1. 3R-MoSe2, (0001) plane strained biaxially by +0.75%: GFN1-xTB (tight binding) (remark: doubtful: it relaxed to a cell whose proportions differ from the given one's by over 8%) atomic volume 20.4 Å³/atom
2. HfTiC2 [R-3m], -2.25% biaxial strain in the (0001) plane: PBE atomic volume 11.0 Å³/atom